Task: estimate the optB88-vdW//rev-vdW-DF2 result for the cleavage of cyclo[CH₂CH₂CH₂CHCH]* to cyclo[CH₂CH₂CHCHCH]* + H* on HfSi(210), Si termination, with axis lengths b < c < a (remark: not checked against measurements).
Answer: reaction energy (each species adsorbed separately) 0.59 eV

Task: estimate the rev-vdW-DF2 on r2SCAN+rVV10 geometries result for the reaction S-S + H2O → S-OH + H-S of one molecule with one S-S bond in GeS₂ in the amorphous state (at a representative 2.05 Å bond whose attacked S binds 1 S and 1 Ge and whose leaving S binds 1 S and 1 Ge at 101° to the bond) (remark: the same calculation in r2SCAN+rVV10 missed its lab check on reaction energies; a learned potential made the glass).
Answer: reaction energy (from the free gas and the empty glass, negative if favourable) 0.72 eV

Task: estimate the RPBE//rev-vdW-DF2 result for the reaction cyclo[C(CH3)N(CH3)SiN(CH3)]* → SiN(C(CH3)(NCH3))(CH3)* on Co(0001) (remark: not checked against measurements).
Answer: reaction energy (each species adsorbed separately) -0.80 eV

Task: estimate the optB88-vdW//rev-vdW-DF2 result for splitting of Hf(NH)I* into HfI* + NH* on the mixed hafnium/nitrogen-terminated HfN(100) surface (remark: this method puts whole depositions too far uphill).
Answer: reaction energy (each species adsorbed separately) 2.28 eV

Task: estimate the optB88-vdW//rev-vdW-DF2 result for the reaction SiH4* → SiH3* + H* on Si-terminated NbSi2(10-12) precovered with 3.9 N(CH3)2 per nm² (1.53 nm² cell) (remark: not checked against measurements; the layer rearranges into a higher form than its reference, and a lower one may exist; it may split as it lands).
Answer: reaction energy (each species adsorbed separately) -0.63 eV

Q: What does RPBE//rev-vdW-DF2 give for the dissociation step AlH(CH₃)₂(a) → AlH(CH₃)(a) + CH₃(a) on the Al-terminated RuAl(100) slab with extra Al preadsorbed at an areal density of 14.9 nm⁻² (in-plane cell area 1.07 nm²) (remark: this method puts whole depositions too far uphill; the layer is metastable)?
A: The reaction energy (each species adsorbed separately) is 0.05 eV.

Task: estimate the r2SCAN+rVV10//rev-vdW-DF2 result for the surface reaction Pt(CH₂CHCH₂)₂(ads) + O(ads) → Pt(CH₂CHCH₂)(CH₂CHCH)(ads) + OH(ads) on Pt(111) (remark: this method puts whole depositions too far uphill).
Answer: reaction energy (each species adsorbed separately) -0.02 eV

Q: What does HSE06-D3(BJ)//r2SCAN+rVV10 give for the etch step (*Ge)2SiCl2 + Cl(g) → (*Ge)SiCl3 + *Ge• (Cl• breaking the Si-Ge back bond, from the Si side; once the site has reacted with 1 Cl2) on Si₀.₅Ge₀.₅(100)-(2×1) surface, each dimer atom capped by one Cl (1.22 nm² cell, Si site starting with 2.03 and 2.09 Å bonds to Cl and 2.37 and 2.43 Å bonds to Ge) (remark: not checked against measurements; includes the strain of a crowded layer; one random arrangement of the alloy; the path was followed in a higher electronic state; without the halogen atom's spin-orbit coupling)?
A: The reaction energy (from the separated reactants to the product) is -2.67 eV.

Task: estimate the optB88-vdW//rev-vdW-DF2 result for HCl* + O* → OH* + Cl* on the aluminum-terminated (101̄1) surface of Ni₂Al₃ (remark: not checked against measurements).
Answer: reaction energy (each species adsorbed separately) -1.46 eV

Q: What does rev-vdW-DF2 on r2SCAN+rVV10 geometries give for the reaction Si-C + HCl → Si-Cl + H-C of one molecule with one Si-C bond in a-SiC:H (42 at.% H, Si₄₀C₄₄H₆₀) (a 1.89-Å bond chosen so that the product is low in energy, with 4 C on the attacked Si and 1 H plus 3 Si on the leaving C at 84°, 113° and 116° to the bond) (remark: the same calculation in r2SCAN+rVV10 missed its lab check on reaction energies; the glass is a bond-switching model)?
A: The reaction energy (from the free gas and the empty glass, negative if favourable) is -1.54 eV.

Q: What does rev-vdW-DF2 give for the elementary step CH₃CH₂I* → CH₃CHI* + H* on PF₃-covered Ir(111) with 2.9 preadsorbed PF₃ per nm² (in-plane cell area 1.03 nm²) (remark: not checked against measurements; an adsorbed state may be short-lived)?
A: The reaction energy (each species adsorbed separately) is 0.19 eV.

Q: What does r2SCAN+rVV10//rev-vdW-DF2 give for the reaction Cu(CH3NC(CH2)NCH3)* → Cu* + CH3NC(CH2)NCH3* on Al/Cu-terminated θ-CuAl2(101) (remark: this method puts whole depositions too far uphill)?
A: The reaction energy (each species adsorbed separately) is 0.08 eV.

Q: What does r2SCAN+rVV10//rev-vdW-DF2 give for HCOOH* → HCO* + OH* on CO/Mo(321) (CO precoverage = 9.0 nm⁻²) (in-plane cell area 1.11 nm²) (remark: not checked against measurements; the surface itself rearranges; the layer rearranges into a higher form than its reference, and a lower one may exist; the layer has a lower arrangement that the search missed; the search may have missed a lower arrangement of the layer)?
A: The reaction energy (each species adsorbed separately) is -1.26 eV.

Q: What does optB88-vdW//rev-vdW-DF2 give for the cleavage of N₂O* into N₂* and O* on the (0001) face of ruthenium predosed with 1.9 chd per square nanometre (1.59 nm² cell, chd: 1,3-cyclohexadiene) (remark: not checked against measurements)?
A: The reaction energy (each species adsorbed separately) is -2.88 eV.

Q: What does r2SCAN+rVV10//rev-vdW-DF2 give for the reaction HF* → F* + H* on Al/Cu-terminated η2-CuAl(001) (axes b < c < a) (remark: not checked against measurements)?
A: The reaction energy (each species adsorbed separately) is -1.68 eV.

Q: What does ωB97M-V//r2SCAN+rVV10 give for the reaction AsH2* → AsH* + H* (decomposition of an adsorbed fragment; the group's H moves to a surface As atom that is three or more bonds from its site) at two bonded surface atoms (In-AsH2 and As-H) on otherwise clean InAs(110) (1.57 nm² cell) (remark: not checked against measurements; the surface rearranged as it relaxed)?
A: The reaction energy is 1.08 eV and the reaction energy (to the product, at the best site found) is 1.63 eV.

Q: What does ωB97M-V//r2SCAN+rVV10 give for the ligand transfer F* + Ga(NMe2)3 → NMe2* + GaF(NMe2)2, which hands NMe2 to a top In atom (originally bonded to 3 O and 3 F) on surface-fluorinated bixbyite In₂O₃(111) (F coverage: 3.4 atoms/nm²) (surface area of 1.78 nm² per cell) (remark: not checked against measurements)?
A: The reaction energy (from the separated reactants to the separated products, in the surface's lowest form found) is 0.05 eV.

Task: estimate the optB88-vdW//rev-vdW-DF2 result for MoN(PF₃)₃* → Mo(PF₃)₃* + N* on the Mo/N-terminated β-Mo₂N(001) surface (remark: this method puts whole depositions too far uphill; the program warned about an electronic state).
Answer: reaction energy (each species adsorbed separately) -0.31 eV

Task: estimate the rev-vdW-DF2 result for ZrI₄(ads) → ZrI₃(ads) + I(ads) on Al-terminated D023-ZrAl₃(110) (remark: this method puts whole depositions too far uphill).
Answer: reaction energy (each species adsorbed separately) 0.07 eV

Q: What does r2SCAN+rVV10//rev-vdW-DF2 give for the transfer of one hydrogen atom from CH₃CH₂OH* to the surface, leaving CH₃CH₂O*, on Rh(111) initially covered with 1.9 EtCp groups/nm² (in-plane cell area 1.57 nm²) (remark: not checked against measurements; the slab's lower magnetic state isn't used)?
A: The reaction energy (each species adsorbed separately) is -0.30 eV.

Task: estimate the optB88-vdW//rev-vdW-DF2 result for the reaction Si3H8* → SiH3SiH2* + SiH3* on Ru/Si-terminated CsCl-type RuSi(110) precovered with 7.2 Cl per nm² (in-plane cell area 0.97 nm²) (remark: not checked against measurements; the surface itself rearranges; the layer rearranges into a higher form than its reference, and a lower one may exist; it may split as it lands; an adsorbate has partly split).
Answer: reaction energy (each species adsorbed separately) 0.04 eV

Q: What does PBE0-D3(BJ) on r2SCAN+rVV10 geometries give for the reaction Si-O + H2 → Si-H + H-O of one molecule with one Si-O bond in ZrSiO₄ in the amorphous state (min. found across such bonds) (remark: the same calculation in r2SCAN+rVV10 missed its lab check on reaction energies; a learned potential made the glass; the search is unsure in glasses with a metal)?
A: The reaction energy (from the free gas and the empty glass, negative if favourable) is 0.37 eV.

Task: estimate the RPBE//r2SCAN+rVV10 result for the reaction O-H* + O-Al(OiPr)2* → (O)2Al(OiPr)* + iPrOH (later ligand exchange; following O-H* + Al(OiPr)3 → O-Al(OiPr)2* + iPrOH; the grafted Al is bonded to one O and one OH of the surface) on amorphous SiO2 with 4.1 OH per nm² (1.45 nm² cell) (remark: not checked against measurements; one patch of a glass that a learned potential made).
Answer: reaction energy (to the separated products) 1.10 eV, reaction energy (to the separated products, at the best site found) 0.91 eV, reaction energy (to the adsorbed products, before desorption) -0.19 eV and desorption energy of the gaseous product 1.29 eV

Q: What does RPBE//r2SCAN+rVV10 give for the reaction PH2* → PH* + H* (decomposition of an adsorbed fragment; the group's H moves to a surface Ge atom that is two bonds from its site, and its P atom bonds to a surface Ge atom that is two bonds from its site) at the two atoms of one dimer (Ge-PH2 and Ge-H) on otherwise clean 2×1-reconstructed Ge(001) under an in-plane strain of −3.0% (A = 2.41 nm² per surface cell) (remark: not checked against measurements)?
A: The reaction energy is 0.52 eV and the reaction energy (to the product, at the best site found) is 0.08 eV.